Calculated properties

formula  system  method  remark  result
amorphous indium gallium zinc oxide with an atomic ratio of In:Ga:Zn = 5:1:6  In atom (bonded to 6 O at 2.14 to 2.30 Å), defect-free, quenched sample 2  r2SCAN  such values missed their lab check, which had only other elements; a learned potential made the glass  nuclear quadrupole interaction constant C_Q(¹¹⁵In) 95 MHz; EFG tensor asymmetry 0.88
amorphous In2O3  In atom (bonded to 6 O at 2.06 to 2.32 Å), defect-free, quenched sample 3  LAK on r²SCAN geometries  such values missed their lab check, which had only other elements; a learned potential made the glass  nuclear quadrupole interaction constant C_Q(¹¹⁵In) -277 MHz
amorphous indium gallium zinc oxide with an atomic ratio of In:Ga:Zn = 3:1:1  In atom (bonded to 5 O at 2.01 to 2.33 Å), defect-free, quenched sample 4  r²SCAN with semicore states  such values missed their lab check, which had only other elements; a learned potential made the glass  nuclear quadrupole interaction constant C_Q(¹¹⁵In) -381 MHz
amorphous In-Ga oxide (In:Ga = 3:1)  In atom (bonded to 6 O at 2.09 to 2.39 Å), defect-free, quenched sample 1  r2SCAN  such values missed their lab check, which had only other elements; a learned potential made the glass  nuclear quadrupole interaction constant C_Q(¹¹⁵In) 297 MHz; EFG tensor asymmetry 0.31